{"compound": "CCHCH(O)CHCC/Ru(10-11)", "method": "rev-vdW-DF2", "nearest-neighbour C_ads–Ru_surf distance [angstrom]": 1.99, "nearest-neighbour O_ads–Ru_surf distance [angstrom]": 2.00, "longest C-C bond length in the adsorbate [angstrom]": 1.53, "r(C–O) within the adsorbate [angstrom]": 1.46}